Calculations on a neutral missing tin atom (site 1 of 4) in Sn4Si4C5Ge3 (Pm) (32-site supercell) with LDA yield an electronic DOS in a window of about ±0.4 eV centered on the Fermi energy of 0.188 states/eV per atom.
Calculations on Sn3ZnO4 (Amm2) with PBE+D3(BJ) yield a conduction-band effective mass of 0.38 m₀.